First-principles data

We ran r²SCAN on BN in the cubic F-43m structure with 1.56% of the B atoms replaced by Zn (1.3×10²¹ cm⁻³) (periodic neutral impurities, r2SCAN lattice of the undoped host, spin-orbit coupling neglected) (remark: not checked against measurements; its carriers are neither clearly free nor bound; the valence band edge is ill-defined) and found that its calculated average position of the spin-minority impurity-derived gap band with respect to the valence band top is 0.31 eV, its calculated lowest energy of the in-gap impurity band in the minority-spin channel with respect to the valence band edge is 0.19 eV, its calculated top of the minority-spin in-gap impurity band relative to the VBM is 0.44 eV, its filling fraction of the minority-spin dopant-induced band in the bandgap is 52 %, its proportion of the impurity-induced minority-spin gap states residing on zinc is 18 % and its degree of localisation of the minority-spin in-gap impurity band on the atoms neighbouring Zn is 37 %.
When AlN (P63mc) with Se on 6.25% of the N sites (3.0×10²¹ cm⁻³) (periodic array of neutral dopants, at the undoped r2SCAN lattice, no spin-orbit coupling) is calculated with r²SCAN (remark: not checked against measurements; the structure may be peculiar to so small a cell), the calculated average position of the spin-minority impurity-derived gap band with respect to the valence band top is 0.19 eV, the calculated lowest energy of the in-gap impurity band in the minority-spin channel with respect to the valence band edge is -0.26 eV, the calculated top of the minority-spin in-gap impurity band relative to the VBM is 0.55 eV, the filling fraction of the minority-spin dopant-induced band in the bandgap is 100 %, the proportion of the impurity-induced minority-spin gap states residing on selenium is 35 % and the degree of localisation of the minority-spin in-gap impurity band on the atoms neighbouring Se is 11 %.
We ran TASK on r2SCAN+rVV10 geometries on 2H-phase MoTe2 (P63/mmc) with 4.17% Zr-for-Mo substitution (dopant concentration 5.4×10²⁰ cm⁻³) (bulk van der Waals crystal, ordered neutral dopants, lattice fixed at undoped-host r2SCAN+rVV10 values, mm2 (C2v) site, without spin-orbit coupling) (remark: not checked against measurements; another form is close in energy, and other methods may prefer it) and found that its calculated average position of the spin-minority impurity-derived gap band with respect to the valence band top is 0.23 eV, its calculated lowest energy of the in-gap impurity band in the minority-spin channel with respect to the valence band edge is 0.20 eV, its calculated top of the minority-spin in-gap impurity band relative to the VBM is 0.30 eV, its filling fraction of the minority-spin dopant-induced band in the bandgap is 0.0 %, its proportion of the impurity-induced minority-spin gap states residing on zirconium is 8 % and its degree of localisation of the minority-spin in-gap impurity band on the atoms neighbouring Zr is 7 %.
When HfS2 (P-3m1) with 2.08% of the Hf sites occupied by V (3.1×10²⁰ cm⁻³) (bulk layered compound, periodic impurities in the neutral charge state, lattice vectors from r2SCAN+rVV10 before doping, SOC off) is calculated with LAK on r2SCAN+rVV10 geometries (remark: not checked against measurements), the calculated average position of the spin-minority impurity-derived gap band with respect to the valence band top is 1.40 eV, the calculated lowest energy of the in-gap impurity band in the minority-spin channel with respect to the valence band edge is 1.35 eV, the calculated top of the minority-spin in-gap impurity band relative to the VBM is 1.45 eV, the filling fraction of the minority-spin dopant-induced band in the bandgap is 0.0 %, the proportion of the impurity-induced minority-spin gap states residing on vanadium is 77 % and the degree of localisation of the minority-spin in-gap impurity band on the atoms neighbouring V is 9 %.
We ran LAK on r2SCAN+rVV10 geometries on 2H-WSe2 (P63/mmc) with Sn on 4.17% of the W sites (6.7×10²⁰ cm⁻³) (bulk layered crystal, periodic array of neutral dopants, at the undoped r2SCAN+rVV10 lattice, site symmetry -6m2, no spin-orbit coupling) (remark: not checked against measurements; another form is close in energy, and other methods may prefer it; the valence band edge is ill-defined) and found that its calculated average position of the spin-minority impurity-derived gap band with respect to the valence band top is 0.37 eV, its calculated lowest energy of the in-gap impurity band in the minority-spin channel with respect to the valence band edge is 0.12 eV, its calculated top of the minority-spin in-gap impurity band relative to the VBM is 0.57 eV, its filling fraction of the minority-spin dopant-induced band in the bandgap is 33 %, its proportion of the impurity-induced minority-spin gap states residing on tin is 3 % and its degree of localisation of the minority-spin in-gap impurity band on the atoms neighbouring Sn is 8 %.
When InAlP2 (P-4m2) with Ge on 3.12% of the P sites (6.8×10²⁰ cm⁻³) (ordered alloy, periodic array of neutral dopants, at the undoped r2SCAN lattice, no spin-orbit coupling) is calculated with LAK on r2SCAN geometries (remark: not checked against measurements), the calculated average position of the spin-minority impurity-derived gap band with respect to the valence band top is 0.66 eV, the calculated lowest energy of the in-gap impurity band in the minority-spin channel with respect to the valence band edge is 0.57 eV, the calculated top of the minority-spin in-gap impurity band relative to the VBM is 0.81 eV, the filling fraction of the minority-spin dopant-induced band in the bandgap is 0.0 %, the proportion of the impurity-induced minority-spin gap states residing on germanium is 28 % and the degree of localisation of the minority-spin in-gap impurity band on the atoms neighbouring Ge is 28 %.